formula & space group & system & functional & remark & result \\
\hline
amorphous indium gallium zinc oxide with an atomic ratio of In:Ga:Zn = 2:1:3 & - & In atom (with a share of the trapped electrons; neighbours O at 2.09, 2.14, 2.26 and 2.62 Å; nearest metal Ga at 2.63 Å; 2.09 Å from the defect) at an O vacancy holding one H (charge -1; as H on metal; the missing O was bonded to 2 In, 1 Ga and 1 Zn; nearest metals In at 2.1 Å, Zn at 2.1 Å, Ga at 2.1 Å, In at 2.2 Å and Zn at 3.3 Å) & r2SCAN & not checked against measurements; a learned potential made the glass; metals trap two of the electrons, and in HSE06 such forms are almost never as stable as charge +1; includes a lasting rearrangement of the glass; without the cell's charged background, about 0.2 eV higher per unit of positive charge; with the core hole its sign may differ & initial-state In 1s core-level shift (CLS) from the mean In binding energy in the defect-free film 0.48 eV; initial-state contribution to the In 1s binding energy shift, referenced to the same atom with no defect present 0.28 eV \\
two-atom system of uncharged Br and I in free space & - & lowest-energy state found, zero impact parameter, as a function of c.m. collision energy & scalar-relativistic r2SCAN & not checked against measurements & distance of closest approach at 1 eV 1.995 angstrom; distance of closest approach at 3 eV 1.906 angstrom; distance of closest approach at 10 eV 1.732 angstrom; distance of closest approach at 30 eV 1.506 angstrom; distance of closest approach at 100 eV 1.208 angstrom; distance of closest approach at 300 eV 0.936 angstrom \\
nitrogen interstitial at the coincident-site interface joining the tetragonal polymorph of MoSi₂(110) to the Ti-terminated TiN(111) face & - & 0.71 nm² of interface per solute atom, surface cell ratio 4:9, relative rotation 0.1°, residual TiN strain 0.9% / 0.6% & RPBE & the same calculation in r2SCAN missed its lab check; an idealized interface, with no sites tried inside the TiN; the conductor would break within itself first & change in Griffith work of interfacial separation per solute atom (Rice-Wang, negative if embrittling), solute on the MoSi₂ fracture surface -0.84 eV \\
one HCl molecule on free-standing monolayer h-BN with a triangular nine-atom hole (six B and three N) whose 9 rim atoms each carry one H & - & dissociated & HSE06-D3(BJ) on r2SCAN+rVV10 geometries & Cl comes free of the sheet; one such state, which may not be the lowest & theoretical gap between the highest occupied and lowest unoccupied states at Γ for a sheet supercell of 96 atoms 5.34 eV \\
InGaZnO₄ in a low-density amorphous state at 5.24 g/cm³ & - & O atom (bonded to 1 In and 2 Ga; 3.16 Å from the defect) at an O vacancy (charge +2; the missing O was bonded to 2 Ga and 1 Zn; nearest metals Ga at 2.2 Å, Zn at 2.3 Å, Ga at 2.6 Å, Zn at 3.0 Å and Ga at 3.3 Å) & r2SCAN & not checked against measurements; a learned potential made the glass; the structure isn't a minimum in HSE06; includes a lasting rearrangement of the glass; without the cell's charged background, about 0.2 eV higher per unit of positive charge; with the core hole its sign may differ & initial-state O 1s core-level shift (CLS) from the mean O binding energy in the defect-free film 0.41 eV; initial-state contribution to the O 1s binding energy shift, referenced to the same atom with no defect present -0.31 eV \\
amorphous SiO₂ with 4.1×10¹⁴ OH/cm² & - & reaction O-H* + Si2Cl6 → O-Si(SiCl3)Cl2* + HCl (first ligand exchange; SiCl3 = trichlorosilyl), surface supercell of 1.45 nm² & ωB97M-V//r2SCAN+rVV10 with a CCSD(T) cluster correction & r2SCAN+rVV10 missed its lab check on barriers; one patch of a glass that a learned potential made & Ea (relative to the adsorbed state) 0.95 eV; transition-state energy relative to the separated reactants 0.13 eV; energy barrier of the reverse surface reaction, from adsorbed products 1.14 eV; overall energy barrier including desorption (largest rise from any state to a later one) 0.95 eV \\
individual Fe atom on substrate-free graphene with an isolated C monovacancy & - & - & RPBE on r2SCAN+rVV10 geometries & the same calculation in r2SCAN+rVV10 missed its lab check; an electronic state is unsure & ETS (through-sheet penetration, free atom = 0) -3.55 eV; transition-state energy for passing through the sheet, relative to an adatom on the pristine sheet -3.57 eV \\
GaSb (gallium antimonide) & F4̄3m & germanium on a gallium site at an antiphase domain boundary lying on (110), net charge +1 e & PBEsol on rescaled r2SCAN geometries (VASP) & not checked against measurements & segregation energy at the site closest to the fault plane (negative = bound) -0.232 eV \\